Calculated properties

scalar-relativistic CCSD(T) gives a pair of neutral Rh and W atoms in vacuum (lowest electronic state found, relative to the separated-atom limit) (remark: not checked against measurements; lacks spin-orbit coupling, which matters here) an interaction energy at a separation of 1.1 Å of 135.1 eV, an interaction energy at a separation of 1.2 Å of 80.12 eV, an interaction energy at a separation of 1.3 Å of 46.35 eV, an interaction energy at a separation of 1.4 Å of 25.54 eV, an interaction energy at a separation of 1.5 Å of 12.82 eV and an interaction energy at a separation of 1.6 Å of 5.167 eV.
scalar-relativistic Hartree-Fock predicts that a pair of neutral Mg and Ca atoms in vacuum (lowest electronic state found, relative to the separated-atom limit) (remark: not checked against measurements) has an interaction energy at a separation of 0.125 Å of 11927.0 eV, an interaction energy at a separation of 0.15 Å of 8700.2 eV, an interaction energy at a separation of 0.2 Å of 5019.4 eV, an interaction energy at a separation of 0.25 Å of 3150.5 eV, an interaction energy at a separation of 0.3 Å of 2130.1 eV and an interaction energy at a separation of 0.35 Å of 1533.3 eV.
scalar-relativistic LDA gives an isolated pair of neutral Ru and Sn atoms (lowest electronic state found, relative to the separate atoms) (remark: not checked against measurements) an interaction energy at a separation of 0.35 Å of 8538.0 eV, an interaction energy at a separation of 0.4 Å of 5862.8 eV, an interaction energy at a separation of 0.45 Å of 4211.4 eV, an interaction energy at a separation of 0.5 Å of 3126.1 eV, an interaction energy at a separation of 0.6 Å of 1785.4 eV and an interaction energy at a separation of 0.7 Å of 1019.5 eV.
scalar-relativistic LDA gives a pair of neutral Ca and Pb atoms in vacuum (lowest electronic state found, relative to the separated-atom limit) (remark: not checked against measurements) an interaction energy at a separation of 0.3 Å of 9326.0 eV, an interaction energy at a separation of 0.35 Å of 6273.8 eV, an interaction energy at a separation of 0.4 Å of 4329.1 eV, an interaction energy at a separation of 0.45 Å of 3068.3 eV, an interaction energy at a separation of 0.5 Å of 2239.8 eV and an interaction energy at a separation of 0.6 Å of 1272.5 eV.